| crystal | space group | case | theory | lowest optical phonon at the zone centre (negative if imaginary) [cm⁻¹] |
|---|---|---|---|---|
| intermetallic Mo$_2$Co$_3$ | R$\bar{3}$m | - | PET-OMat-S (machine-learned potential) | 71.00 |
| α-KrF$_2$ | - | pressure: 1 GPa | r2SCAN+D3(BJ) | 152.9 |